Simulation summary

With LAK, we obtain for Sr2CdZnO2Se2 in P3m1, trigonal an energy of formation of -2.0 eV/atom.
With DFT-r2SCAN, we obtain for Cu3Bi in I4/mmm, tetragonal an energy of formation of 0.3 eV/atom.
With DFT-r2SCAN, we obtain for Mg2TiVIr2Zn2 in P-4m2, tetragonal an energy of formation of -0.4 eV/atom.
With PET-MAD-S 1.6 (machine-learned potential), we obtain for BaYBi in I4/mmm, tetragonal an energy of formation of -0.9 eV/atom.
Calculations on Ti3GeO in Pm-3m, cubic with DFT-PBEsol yield an energy of formation of -1.3 eV/atom.
Calculations on BiTaO4 in C2/m, monoclinic with MS0 (remark: doubtful: it includes the strain energy of another functional's geometry) yield an energy of formation of -1.9 eV/atom.
Calculations on CsHg2AlTe4 in I222, orthorhombic with PET-OMat-S (machine-learned potential) yield an energy of formation of -0.5 eV/atom.
Calculations on Fr3CuAg2Bi2 in C2/m with PET-MAD-S 1.6 (machine-learned potential) yield an energy of formation of -0.2 eV/atom.
Calculations on Pd2AuTl in P42/mmc, tetragonal with PET-OMat-S (machine-learned potential) yield an energy of formation of -0.1 eV/atom.
With SevenNet-l3i5 (machine-learned potential), we obtain for NaScAg2Cl6 in R3 an energy of formation of -1.4 eV/atom.
With DFT-r2SCAN, we obtain for La3Sn4Ge2 in C2/m, monoclinic an energy of formation of -0.6 eV/atom.
Calculations on CoNiZnO4 in Imma, orthorhombic with DFT-PBEsol yield an energy of formation of -1.2 eV/atom.